Computed values

formula & space group & system & functional & result \\
\hline
CdLaY intermetallic & Cmcm & - & rev-vdW-DF2 & electronic density of states near the Fermi level (within about 0.2 eV) 0.989 states/eV per atom \\
mercury zinc telluride (HgZnTe2) & I-42d & at p = 1.5 GPa & DFT-LDA & V/N 29.3 Å3/atom \\